Formula  System  Method  Remark  Defect relaxation volume for q = 0 [Å^3]
Si-I  B-vacancy complex, in the lowest-energy configuration along its migration path  DFT-PBEsol  a rival form or path lies close; the same calculation in r2SCAN missed its lab check  -27.0